Calculated properties

Task: estimate the DD-PBE0 on HSE06 geometries result for vanadium incorporated on the hafnium sublattice in monoclinic HfO2 (charge -1, spin 1, about C1 symmetry, nucleus: V with 7 O at 2.02 to 2.30 Å, part of the defect and with the most spin) (remark: not checked against measurements).
Answer: quadrupole coupling constant e²qQ/h for ⁵¹V -4.87 MHz